DFT results

| formula | space group | case | functional | remark | log10 of the solubility in C atoms per host atom (100 °C) | log10 of the solubility in C atoms per host atom (400 °C) | log10 of the solubility in C atoms per host atom (800 °C) |
|---|---|---|---|---|---|---|---|
| Pd2Si | P-62m, #189 | C_i center, CH4/H2 atmosphere at 1 bar per gas, in the absence of compound formation | r²SCAN+rVV10 on rescaled r²SCAN geometries | not checked against measurements | -40.2 | -20.2 | -10.6 |
| Ag | Fm-3m, #225 | C_i center, CH4/H2 atmosphere at 1 bar per gas, in the absence of compound formation | r²SCAN+rVV10 on rescaled r²SCAN geometries | the same calculation in r2SCAN missed its lab check on heats of solution | -60.7 | -31.2 | -17.2 |